When an O atom (bonded to 3 In and 1 Ga; 3.22 Å from the defect) at interstitial H (charge -1; as H on metal; nearest metals Zn at 1.7 Å, In at 1.8 Å, Zn at 2.9 Å, Ga at 3.2 Å and In at 3.4 Å) in InGaZnO₄ (amorphous, quench rate = 270 K/ps) is calculated with r2SCAN meta-GGA (remark: not checked against measurements; a learned potential made the glass; usually not the lowest form at this charge; includes a lasting rearrangement of the glass; without the cell's charged background, about 0.2 eV higher per unit of positive charge; with the core hole its sign may differ), the initial-state O 1s core-level binding energy shift relative to the O average in the defect-free film is 0.47 eV and the initial-state O 1s core-level binding energy shift relative to the same atom in the defect-free structure is -0.52 eV.